Q: What does PET-MAD-S 1.6 (machine-learned potential) give for a Cu$_{\mathrm{Pd}}$ center in PdAgZn$_2$ (Fm$\bar{3}$m, no. 225) (1 in 8)?
A: The substitution energy E$_{sub}$ is 1.1 eV.

Task: estimate the DFT-r2SCAN result for Si substituting for Rh in RhSn2 (I4/mcm) (1 in 8) (remark: doubtful).
Answer: substitution energy E$_{sub}$ 2.6 eV

Q: What does DFT-PBEsol give for a Se$_{\mathrm{Si}}$ center in SiO$_2$ (silica) (P6$_3$22, no. 182) (1 in 12)?
A: The substitution energy E$_{sub}$ is 8.4 eV.

Task: estimate the DFT-r2SCAN result for a Hf$_{\mathrm{Sc}}$ center in Sc$_3$Pd$_2$In$_4$ (P3, no. 143) (1 in 9).
Answer: substitution energy E$_{sub}$ 0.9 eV